DFT results

Q: What does r²SCAN give for scheelite-type KTcO4 (I41/a)?
A: The calculated density is 3.31 g/cm3, the E_hull (compound itself excluded from the hull) is -157 meV atom⁻¹ and the cohesive energy is 4.93 eV/atom.